- K2AuAs [Cmcm], +2% biaxial strain in the (001) plane: PBEsol (remark: without LO-TO splitting) top zone-centre optical mode 211 1/cm
- InGaN2 [P3m1], (0001) biaxial strain, ε∥ = +2%, ε⊥ = 0: PET-OMat-S (machine-learned potential) (remark: without LO-TO splitting) top zone-centre optical mode 590 1/cm